Computed values

r2SCAN+rVV10 gives WO3(001) [P4/nmm] with a HfB2(11-20) [P6/mmm] overlayer a shortest distance across the interface of 1.42 angstrom and an interfacial dipole energy of -1.53 eV. r2SCAN+rVV10 predicts that BN(110) [F-43m] with a Nb4AlC3(0001) [P63/mmc] overlayer has a shortest distance across the interface of 2.14 angstrom and an interfacial dipole energy of -0.56 eV.